MnYBa₂S₅ [Cmc2₁, no. 36] / r²SCAN+rVV10 shifted to the HSE06 gap / n∞: 2.76 / clamped-ion dielectric permittivity ε(∞): 7.61 / refractive index at a wavelength of 589 nm: 2.07 / double refraction at long wavelengths: 0.329 / Δn at 589 nm: 0.388 / photon energy at which the direct absorption coefficient reaches 1 μm⁻¹: 0.98 eV
CuGdPbSe₃ [Cmcm, no. 63] / r²SCAN+rVV10 shifted to the HSE06 gap / n∞: 3.07 / clamped-ion dielectric permittivity ε(∞): 9.42 / refractive index at a wavelength of 589 nm: 3.55 / double refraction at long wavelengths: 0.178 / Δn at 589 nm: 0.346 / photon energy at which the direct absorption coefficient reaches 1 μm⁻¹: 2.18 eV
NbInF₅ [Imma, no. 74] / r²SCAN shifted to the HSE06 gap / n∞: 1.63 / clamped-ion dielectric permittivity ε(∞): 2.67 / refractive index at a wavelength of 589 nm: 1.67 / double refraction at long wavelengths: 0.040 / Δn at 589 nm: 0.048 / photon energy at which the direct absorption coefficient reaches 1 μm⁻¹: 3.70 eV
GaCu₄La [F4̄3m, no. 216] / r²SCAN shifted to the HSE06 gap / n∞: 6.59 / clamped-ion dielectric permittivity ε(∞): 43.5 / refractive index at a wavelength of 589 nm: 3.20 / photon energy at which the direct absorption coefficient reaches 1 μm⁻¹: 0.74 eV / calculated absorption onset energy minus bandgap: 0.43 eV / photon energy at which the direct absorption coefficient reaches 10 μm⁻¹: 0.95 eV
La3CrWO6S3 [P63/m] / r²SCAN shifted to the HSE06 gap / n∞: 2.48 / clamped-ion dielectric permittivity ε(∞): 6.16 / refractive index at a wavelength of 589 nm: 2.64 / double refraction at long wavelengths: 0.131 / Δn at 589 nm: 0.161 / photon energy at which the direct absorption coefficient reaches 1 μm⁻¹: 2.69 eV
SnCrKO₄ [Pm, no. 6] / r²SCAN+U shifted to the HSE06 gap / n∞: 1.81 / clamped-ion dielectric permittivity ε(∞): 3.29 / refractive index at a wavelength of 589 nm: 1.85 / double refraction at long wavelengths: 0.147 / Δn at 589 nm: 0.162 / Abbe's number: 34
ordered Cs₀.₅K₀.₅InI₄ [R3̄, no. 148] / r²SCAN+rVV10 shifted to the HSE06 gap / n∞: 1.95 / clamped-ion dielectric permittivity ε(∞): 3.81 / refractive index at a wavelength of 589 nm: 2.03 / double refraction at long wavelengths: 0.027 / Δn at 589 nm: 0.038 / Abbe's number: 15
Ba2CuUO6 [I4/m] / r²SCAN shifted to the HSE06 gap / n∞: 2.13 / clamped-ion dielectric permittivity ε(∞): 4.52 / refractive index at a wavelength of 589 nm: 2.19 / double refraction at long wavelengths: 0.088 / Δn at 589 nm: 0.119 / Abbe's number: 21
LaCm₃O₄Cl₄ [Amm2, no. 38] / r²SCAN shifted to the HSE06 gap / n∞: 2.01 / clamped-ion dielectric permittivity ε(∞): 4.04 / refractive index at a wavelength of 589 nm: 2.04 / double refraction at long wavelengths: 0.035 / Δn at 589 nm: 0.037 / Abbe's number: 46
AmRaF₅ [C2/c, no. 15] / r²SCAN shifted to the HSE06 gap / n∞: 1.57 / clamped-ion dielectric permittivity ε(∞): 2.46 / refractive index at a wavelength of 589 nm: 1.58 / double refraction at long wavelengths: 0.012 / Δn at 589 nm: 0.013 / Abbe's number: 83
Cu₃K₇O₈ [P1̄, no. 2] / r²SCAN shifted to the HSE06 gap / n∞: 1.90 / clamped-ion dielectric permittivity ε(∞): 3.61 / refractive index at a wavelength of 589 nm: 2.05 / double refraction at long wavelengths: 0.503 / Δn at 589 nm: 0.760 / photon energy at which the direct absorption coefficient reaches 1 μm⁻¹: 2.65 eV
PuKCl₅ [C2/c, no. 15] / r²SCAN+rVV10 shifted to the HSE06 gap / n∞: 1.79 / clamped-ion dielectric permittivity ε(∞): 3.21 / refractive index at a wavelength of 589 nm: 1.85 / double refraction at long wavelengths: 0.080 / Δn at 589 nm: 0.081 / photon energy at which the direct absorption coefficient reaches 1 μm⁻¹: 2.70 eV